formula & space group & case & method & remark & highest zone-center phonon frequency [cm-1] \\
\hline
calcium silver germanide (CaAg2Ge2) & I4/mmm, #139 & - & HSE06 & without LO-TO splitting & 264 \\
magnesium scandium carbide (MgSc3C) & Pm-3m, #221 & - & vdW-DF-cx & without LO-TO splitting & 365 \\
MgGa2Se2Te2 & C2, #5 & - & MACE-MPA-0 (machine-learned potential) & without LO-TO splitting & 238 \\
intermetallic Mg3Lu & Fm-3m, #225 & - & LDA+U & without LO-TO splitting & 248 \\
wurtzite MgTe & P63mc & +0.75% biaxial strain in the (0001) plane & PBEsol & without LO-TO splitting & 257 \\
intermetallic CrMn2Ru & Fm-3m, #225 & - & LDA & doubtful; without LO-TO splitting & 238 \\
Ca4N2ClI & R-3m, #166 & biaxially strained by +2.4% in the (11-20) plane & PBEsol & without LO-TO splitting & 474 \\
Ga2TeS & P63mc & at 1 GPa & HSE06+D3 & without LO-TO splitting & 322 \\